At the RPBE on r2SCAN geometries level, Re-for-W substitution in amorphous W36Si14N50 (sample mean, one value per site) (remark: not checked against measurements; a learned potential made the glass) shows a substitution energy (against bulk Re and bulk W) of 0.28 eV.